Simulation summary

crystal, system, method, remark, result
amorphous SiO2 surface with an OH density of 4.1 nm⁻², "reaction O-H* + MoF6 → O-MoF5* + HF at a full inhibitor layer of acetylacetone (enol) (bound by Hacac → C5H7O2* + H*; 0.7 per nm²), 1.45 nm² supercell", HSE06-D3(BJ)//r²SCAN+rVV10, not checked against measurements; one patch of a glass that a learned potential made; the slab has a lower form, energy of the transition state with respect to the separated reactants 0.05 eV; energy barrier with respect to the adsorbed state 0.81 eV; energy of the adsorbed products relative to the separated reactants -0.65 eV; energy of the separated products relative to the separated reactants -0.22 eV
pristine TiN(100), "reaction [C2H6N]* + Ru(EtCp)2 → EtCp* + [C2H6N]Ru(EtCp) (Ru(EtCp)2 = bis(ethylcyclopentadienyl)ruthenium) at a full inhibitor layer of bis(dimethylamino)dimethylsilane (bound by SiMe2(NMe2)2 → SiC4H12N* + C2H6N*; 1.1 per nm²), 1.78 nm² supercell", rev-vdW-DF2//r²SCAN+rVV10, "not checked against measurements; from a constrained structure, not a true saddle", energy of the transition state with respect to the separated reactants 3.57 eV; energy barrier with respect to the adsorbed state 4.22 eV
β-Si3N4(0001) with 6.0 OH and 6.0 NH per nm², "reaction O-[C3H9Si]* + MoCl5 → O-MoCl4* + [C3H9Si]Cl at a full inhibitor layer of (dimethylamino)trimethylsilane (bound by SiMe3(NMe2) + H* → SiC3H9* + C2H7N; 2.0 per nm²), 1.50 nm² cell", optB88-vdW//r²SCAN+rVV10, "not checked against measurements; from a constrained structure, not a true saddle; the slab has a lower form", energy of the transition state with respect to the separated reactants 1.52 eV; energy barrier with respect to the adsorbed state 2.12 eV
W(110) (clean surface), "reaction Mo(CO)6 → Mo(CO)5* + CO* at a full inhibitor layer of methanesulfonic acid (bound by MeSO3H → CH3SO3* + ½ H2; 6.1 per nm²), 1.48 nm² supercell", optB88-vdW//r²SCAN+rVV10, "not checked against measurements; from a constrained structure, not a true saddle", "energy of the transition state with respect to the separated reactants 7.45 eV; energy barrier with respect to the adsorbed state 7.92 eV; ΔETS = ETS(with inhibitor) − ETS(without inhibitor), best site on each surface 11.95 eV"
amorphous Al2O3 surface with an OH density of 7.2 nm⁻², "reaction BCl3 → BCl2* + Cl*, 1.11 nm² supercell", rev-vdW-DF2//r²SCAN+rVV10, r2SCAN+rVV10 missed its lab check on barriers; one patch of a glass that a learned potential made; other bonds change too; the slab has a lower form, energy of the transition state with respect to the separated reactants -1.20 eV
Si46N32C26H28 model of a-SiCN:H at 21 at% H, "reaction Si-C + H2O → Si-OH + H-C of one molecule with one Si-C bond, at one 1.92 Å bond picked as typical, with the attacked Si bonded to 1 H, 1 N and 2 C, and the leaving C to 4 Si at angles of 97°, 111° and 119° to the bond", PBE0-D3(BJ) on r²SCAN+rVV10 geometries, "barely checked against measurements; the glass is a bond-switching model; this glass's gap and easiest reactions may be those of defects; probably about 0.2 eV too low, to judge by coupled cluster on molecules", relative TS energy ΔETS (w.r.t. the gas-phase reactant and guest-free glass) 1.13 eV; reaction barrier measured from the molecule's most stable state beside the bond 1.65 eV
Ru(0001) (clean surface), "reaction AlEt3 → AlEt2* + Et* (AlEt3 = triethylaluminium) at a full inhibitor layer of aniline (bound by aniline → C6H6N* + ½ H2; 1.9 per nm²), less one molecule per cell,, 1.57 nm² supercell", optB88-vdW//r²SCAN+rVV10, not checked against measurements; an unconfirmed saddle, energy of the transition state with respect to the separated reactants -2.28 eV
Mo(110) (clean surface), "reaction Ru(EtCp)2 → C14H17Ru* + H* (by C-H scission; Ru(EtCp)2 = bis(ethylcyclopentadienyl)ruthenium) at a full inhibitor layer of acetylacetone (enol) (bound by Hacac → C5H7O2* + ½ H2; 3.3 per nm²), 1.54 nm² supercell", optB88-vdW//r²SCAN+rVV10, not checked against measurements, "energy of the transition state with respect to the separated reactants 1.92 eV; energy barrier with respect to the adsorbed state 2.73 eV; ΔETS = ETS(with inhibitor) − ETS(without inhibitor), best site on each surface 4.40 eV; energy of the adsorbed products relative to the separated reactants 1.22 eV"